First-principles data

- 1:2 ordered perovskite barium magnesium niobium oxide, point defect Mg_Ba, site 2d at 1/3 2/3 0.33: r2SCAN with HSE06 band edges (remark: further charges may be stable) trap level Et − Ev (2+/0) 0.88 eV, trap depth Ec − Et (2+/0) 3.40 eV